DFT results

ordered InAs0.25P0.25Sb0.5 (Cm) / HSE06 hybrid DFT (remark: doubtful: it includes the strain energy of another functional's geometry) / excess enthalpy over a mechanical mixture of Cm In2AsSb and Cm In2PSb 1.419 meV/atom